Simulation summary

vdW-DF-C09 gives Ti8Si7Ge (space group P2/m, no. 10) a N(E) within ~0.4 eV of E_F of 0.599 states/eV per atom.

GGA-PBEsol gives AlCuCo (space group P3m1, no. 156) (remark: without LO-TO splitting) a highest-frequency Γ mode without LO–TO splitting of 337 cm-1.